First-principles data

optB88-vdW run on bcc K finished: density of states within about 0.2 eV of the Fermi energy = 0.749 states/eV per atom, mean carrier speed at the Fermi energy = 8.224 10⁵ m/s, VRH shear modulus G = 1.11 GPa, E_VRH = 3.09 GPa, C11 = 4.97 GPa, C12 = 4.47 GPa; vs experiment: shear modulus 1.3 GPa (bcc), Young's modulus 3.53 GPa (bcc, 90 K), C11 3.69 GPa (bcc, single crystal), C12 3.3 GPa (single crystal)
DFT (LDA) run on PtCuAl4 (space group P4/mmm) finished: density of states within about 0.2 eV of the Fermi energy = 0.366 states/eV per atom
MS2 run on WReSeTe3 (space group P3m1) finished: density of states within about 0.2 eV of the Fermi energy = 0.529 states/eV per atom
DFT-PBEsol run on CrSi2 (space group I4/mmm) (remark: doubtful) finished: density of states within about 0.2 eV of the Fermi energy = 0.104 states/eV per atom